Simulation summary

compound & space group & method & K$_{0}$ [GPa] \\
\hline
HgGa4As4Te & P1 & r2SCAN+rVV10 & 65 \\
Zn$_{2}$Ni & Cmmm, No. 65 & DFT-r2SCAN & 143 \\